| Formula | Space group | Method | Formation energy [eV/atom] |
|---|---|---|---|
| jadarite NaLiHSiB3O8 | - | r²SCAN | -2.51 |
| SrIr3Cu2 | P6/mmm | r²SCAN | -0.13 |
| CaIr2Al2 | P4/mbm | r²SCAN | -0.80 |
| low-temperature LaIr2Si2 | - | r²SCAN | -1.12 |
| CaAgSb | P63mc | r2SCAN+rVV10 | -0.80 |
| K2CaCr2O8·2H2O | P-1 | r²SCAN | -1.92 |
| Tl3SrNi2F9 | P-3m1 | r2SCAN+U | -2.53 |
| SrMg3Ag | P21/m | r²SCAN | -0.12 |
| K4Pa3ZrTe8 | R-3m | r2SCAN+rVV10 | -1.16 |
| Ti2AgSn | P4/mmm | r²SCAN | -0.23 |
| Y3CuZn3 | C2/m | r²SCAN | -0.34 |
| Cs3PbF6 | P21/c | r²SCAN | -2.69 |
| Li7SbAs4 | C2/c | r²SCAN | -0.66 |
| K2CeSnSe4 | P2/m | r2SCAN+rVV10 | -1.43 |
| ZnNiRhO4 | Imma | r2SCAN+U | -1.29 |
| Pd4Cu3Ga2 | P-3m1 | r²SCAN | -0.41 |
| La2Y3Ir2 | C2/m | r²SCAN | -0.62 |
| Sc4Pd2Ga5 | P2/m | r²SCAN | -0.69 |
| Y6Mg23Cu | Fm-3m | r²SCAN | -0.09 |
| Li2LaAcF8 | I-4 | r²SCAN | -4.03 |
| SmP3O9 (samarium metaphosphate) | C2221 | r²SCAN | -2.72 |
| CaZnSbF | P4/nmm | r²SCAN | -1.90 |
| K2PaPo3 | C2/m | r2SCAN+rVV10 | -1.01 |
| RhIrIn2 | P4/mmm | r²SCAN | -0.33 |